Formula, Space group, System, Functional, Remark, Result
SnPbS2, No. 12, "(100) surface, 20.6 Å slab", DFT-PBEsol, -, surface energy 0.36 J/m^2
InNi2Sc2, No. 127, "neutral Sc on the In site, supercell size: 30 atoms", DFT-PBEsol, "doubtful: the average over energy may be far from the value at the Fermi level itself, and can even change the other way", N(E) within ~0.4 eV of EF 0.735 states/eV per atom
Ir2P, No. 225, "Sb incorporated on the P sublattice, 1 out of 8", DFT-PBE, -, substitution energy 2.35 eV
CoLaSi, No. 129, "neutral H at an interstitial site, supercell size: 24 atoms", DFT-PBEsol, doubtful, total spin magnetic moment of the cell 1.748 Bohr magnetons
ordered In0.5Ga0.5N, No. 166, "(11-20) surface, 7.8 Å slab", MACE-MPA-0+D3(BJ) (machine-learned potential), -, surface energy 1.78 J/m^2
Bi5SbTe9, No. 8, -, r2SCAN+D3(BJ), -, mean atomic volume 34.7 Å³/atom
LaAl2Ge2, P-3m1, "Lu substituting for La, 1 in 6", rev-vdW-DF2, -, N(E) within ~0.4 eV of EF 0.330 states/eV per atom
InLiAsCl, No. 160, "(11-20) surface, 4.2 Å slab", SCAN, -, E_vac − E_CBM 3.20 eV